Computed values

When Ni3In [Pm-3m] (+3.6% shear strain between [110] and [001]) is calculated with rVV10, the electronic DOS in a window of about ±0.2 eV centered on the Fermi energy is 1.016 states/eV per atom, the Fermi velocity averaged over the Fermi surface is 2.287 10⁵ m/s, the spin polarization near the Fermi level is -52.18 %, the largest on-site spin moment is 0.262 μB, the strain energy is 4.883 meV/atom and the shear component of the stress tensor is 3.271 GPa.

When Cd2Pb2Se3Te [P3m1] is calculated with TASK, the average electron effective mass is 0.38 m₀.